First-principles data

When the elementary step TaCl$_{5}$* → TaCl$_{4}$* + Cl* on the Si termination of TaSi$_{2}$(10$\bar{1}$2) at 13.8 nm⁻² H precoverage (1.53 nm² cell) is calculated with rev-vdW-DF2 (remark: the surface itself rearranges), the Ta-Cl distance in the transition state (breaking bond) is 3.85 Å, the magnitude of the transition state's imaginary frequency (rigid slab) is 13 cm-1, the net Bader charge on the adsorbate in the transition state is -0.47 e and the zero-point correction to the forward barrier is 0.00 eV.